When an As-on-N substitution (As_N) (5-fold site) in magnesium boronitride (Mg3BN3) (space group P63/mmc) (1 in 24) is calculated with r2SCAN-L, the calculated largest spacing between adjacent energy levels near the Fermi level is 0.544 eV and the calculated E_gap (HOMO-LUMO) is 0.544 eV. When a Bi-on-Sb substitution (Bi_Sb) (site 1 of 2) in Zr2TiNi4Sb4 (zirconium titanium nickel antimonide) (space group I-42m) (1 in 12) is calculated with DFT (PBEsol), the calculated largest spacing between adjacent energy levels near the Fermi level is 0.472 eV and the calculated E_gap (HOMO-LUMO) is 0.472 eV. We ran LDA+U on Y substituting for Zn (site 4 of 4) in Cd3Zn4O7 (space group Cm) (1 in 8) and found that its calculated largest spacing between adjacent energy levels near the Fermi level is 0.227 eV and its calculated E_gap (HOMO-LUMO) is 0.000 eV. Measurements on undoped Al2O3 (θ, C2/m) find a band gap of 7.4 eV. We ran DFT (LDA) on a Re-on-Al substitution (Re_Al) (4-fold site) in theta-aluminum(III) oxide (1 in 12) (remark: doubtful) and found that its calculated largest spacing between adjacent energy levels near the Fermi level is 2.237 eV.